bare (110)-oriented tungsten surface, N atom (bonded to 2 C and Si, and to W of the surface) of intact adsorbed SiMe3(NEt2), coverage 0.88 per nm² | r2SCAN+rVV10 | N–C bond length: 1.49 angstrom | N–Si bond length: 1.83 angstrom | adsorbate–substrate bond distance d(N–W): 2.58 angstrom | vertical position with respect to the top non-H surface atom prior to adsorption: 2.6 angstrom
interstitial hydrogen in amorphous gallium tin oxide (Ga:Sn = 1:1), Fermi level at the conduction band minimum, against ½H2 | DD-PBE0 (remark: a learned potential made the glass; not checked against measurements) | site-to-site variation (standard deviation) of ΔH_f for the defect with charge +1: 0.18 eV | σ(E_form) over sites (q = -1, hydride only at q = -1): 0.35 eV
InMe3 adsorbed on GaN(10-10), with one OH on each top Ga and one H on each top N, coverage 1.01 per nm², intact | r2SCAN+rVV10 (remark: at best metastable, as a reacted form is lower in r2SCAN+rVV10) | net atoms-in-molecules (Bader) charge on the adsorbate: -0.03 e | vacuum level shift ΔE_vac due to adsorption: 0.36 eV
reaction Ir(hfac)(CO)2(g) → Ir(s) + 15/4 C(s) + 5/4 CF4(g) + 2 CO2(g) + HF(g), hfac: hexafluoroacetylacetonate | optB88-vdW//rev-vdW-DF2 (remark: this method missed its lab check, putting depositions too far uphill) | electronic energy change of the reaction, ΔE: -3.18 eV | reaction free energy at 200 °C with each gas at 1 bar: -5.28 eV | reaction free energy at 300 °C with each gas at 1 bar: -5.68 eV | reaction free energy at 400 °C with each gas at 1 bar: -6.08 eV